Calculated properties

one-shot HSE06 on r2SCAN+rVV10 orbitals and geometries run on freestanding HfO2 membrane with (011) faces and 6 cation layers, derived from the polar oIII polymorph (Pca2_1), 1 O²⁻ relocated to the positive face from the negative face for every 74 Å², 1 by 2 surface cell, polar direction parallel to c (remark: not checked against measurements; the bare film is only metastable) finished: energy change relative to the bare film per pair of surface charges added (negative = favorable) = -1.942 eV, IP − IP_bare (each from the bulk valence band edge and averaged over both faces) = -0.04 eV
HSE06 on r2SCAN+rVV10 geometries run on freestanding ZrO2 membrane with (010) faces and 6 cation layers, derived from the polar oIII polymorph (Pca2_1), polar along c, each face carrying 3 H2O per 27 Å² surface cell (remark: the same calculation in r2SCAN+rVV10 missed its lab check; the bare film is only metastable) finished: ΔE_ads per H2O vs. the bare slab (exothermic if negative) = -1.158 eV
PBEsol on r2SCAN+rVV10 geometries run on vacuum-separated Hf0.5Zr0.5O2 (101) slab containing 5 cation planes and constructed from the tetragonal structure (space group P42/nmc), 3.6 x 3.6 x 5.2 Å reference cell for hkl, interleaved Hf and Zr planes, top and bottom surfaces each with 6 H2O adsorbed per 45 Å² cell (remark: the same calculation in r2SCAN+rVV10 missed its lab check; the bare film is only metastable) finished: ΔE_ads per H2O vs. the bare slab (exothermic if negative) = -0.999 eV